Calculated properties

compound	system	functional	remark	change in adsorption energy from the clean surface (positive if weaker) [eV]
Ni(Me-amd)2 adsorbed on Al/Ni-terminated NiAl(110) precovered with 4.9 CN per nm²	1.64 nm² cell, Me-amd: N,N'-dimethylacetamidinate	RPBE//rev-vdW-DF2	the same calculation in rev-vdW-DF2 missed its lab check on clean surfaces; it binds differently on the clean surface	1.27